tetragonal Ir4CeB4 (space group P42/n, no. 86) by DFT (r2SCAN) → V/N 12.9 Å³ per atom
GdIrSi (space group Pnma) by DFT (r2SCAN) → V/N 18.2 Å³ per atom